First-principles data

Crystal, Symmetry, Case, Method, Remark, Result
HfZrO4, Pc, "W on Hf's site next to interstitial H, net spin 1 μB at charge -2 and 0 μB at charge -3, in a metastable form at charge -3", HSE06, the host also self-traps holes; such values missed their lab check, emission width at 0 K (hole capture at charge -3) 0.46 eV
β-gallium sesquioxide, "C2/m, no. 12", "(V_O + Sn_Ga) complex, on the Ga site with 6 O neighbours at a mean 2.00 Å and the O site with 4 Ga neighbours at a mean 2.01 Å, net spin 1 μB at charge +2 and 0 μB at charge +1, in a metastable form at charge +2 and +1", HISS, one charge is never the lowest (negative U); the pair isn't bound at some charges; the host also self-traps holes; such values missed their lab check, emission width at 0 K (hole capture at charge +1) 0.52 eV
zircon-type ZrSiO4, -, "V_Zr defect, net spin 1 μB at charge -3 and 0 μB at charge -4", HSE06, one charge is never the lowest (negative U); such values missed their lab check, emission width at 0 K (electron capture at charge -3) 0.68 eV
cubic diamond (carbon), -, "In_C defect, net spin 1 μB at charge 0 and 0 μB at charge -1", HSE06, such values missed their lab check, emission width at 0 K (electron capture at charge 0) 0.29 eV; emission width at 0 K (hole capture at charge -1) 0.27 eV